Calculated properties

Mo2SSe3 [P-6m2], Bi substituting for Mo (site 1 of 3), 1 in 12 | PBE+D3(BJ) (remark: doubtful) | net spin moment of the cell 0.484 μB | largest spin moment on one atom 0.169 μB